DFT results

HSE06 gives Ge2PtSe2S4 (Cm) a theoretical bandgap of 1.2 eV. PET-MAD-S 1.6 (machine-learned potential) predicts that ordered Cd0.25Hg0.75S (R3m) (at 0.5 GPa) has a volume of 26 Å^3/atom. r2SCAN predicts that ordered Hf0.5Ti0.5GeO4 (Cmmm) (remark: without LO-TO splitting) has a highest-frequency Γ mode without LO–TO splitting of 828 1/cm. LDA gives CoI3 (cobalt iodide) (R-3) a lowest ω_opt(Γ) (< 0 if imaginary) of 62.78 1/cm. PBEsol predicts that AuF3 (gold fluoride) (P6_322) has a volume of 14 Å^3/atom. AM05 gives HfS (hafnium sulfide) (P6_3/mmc) a heat of formation of -1.5 eV atom⁻¹. rev-vdW-DF2 gives NaAgF6 (sodium silver fluoride) (R-3) (remark: doubtful: it includes the strain energy of another functional's geometry) a heat of formation of -1.4 eV atom⁻¹. MACE-MPA-0 (machine-learned potential) gives the Ag-Cu-In compound Ag2CuIn (Pmm2) (remark: doubtful: it relaxed to a cell whose proportions differ from the given one's by over 8%) a heat of formation of 0.0 eV atom⁻¹.